monoclinic Se12 Ti3 Zr1 (Cm), -1% uniaxial strain parallel to [100] | HSE06+D3 | longest Zr–X distance (X = first-shell neighbor) 2.856 Å | average strain perpendicular to the loading direction 0.099 %
trigonal Cu1 Ni2 Pd1 Sn4 (P-3m1) | HSE06 | cell volume per atom 18.1 A^3/atom